LDA run on In3GaSe4 [Cm, monoclinic] (remark: doubtful: the gap is so narrow that the bands may be inverted) finished: electron effective mass m* = 0.06 m_0
LDA run on WMo4S4Se6 [Cm, monoclinic], atomically thin sheet, number of layers: 1 finished: electron effective mass m* = 0.47 m_0
mBJ run on Na3Ba3AsSb2 [P-62m, hexagonal] finished: electron effective mass m* = 0.44 m_0
BEEF-vdW run on CsZnInCl6 [P312] finished: electron effective mass m* = 0.65 m_0
r²SCAN run on Pb8Se3Te4S [Pm, monoclinic] finished: electron effective mass m* = 0.19 m_0
PBEsol run on ZnIn2SeS3 [Cm, monoclinic] finished: electron effective mass m* = 0.16 m_0
r2SCAN+D3(BJ) run on ZrPt2Se5Te [Cm, monoclinic], atomically thin sheet, thickness of 2 layers (remark: doubtful) finished: electron effective mass m* = 0.74 m_0
HISS run on In6TeS2Se3 [Cm, monoclinic] finished: electron effective mass m* = 0.15 m_0
EV93 run on BaCuO4 [P-1, triclinic] (remark: doubtful) finished: electron effective mass m* = 2.91 m_0
r2SCAN+D3(BJ) run on InSbSe [Pm, monoclinic], atomically thin sheet, number of layers: 1 finished: electron effective mass m* = 0.23 m_0
r²SCAN run on SrCa3Ge2O8 [Amm2, orthorhombic] finished: electron effective mass m* = 0.43 m_0
HSE06 run on CsRb2TcO4 [I-42m, tetragonal] finished: electron effective mass m* = 1.11 m_0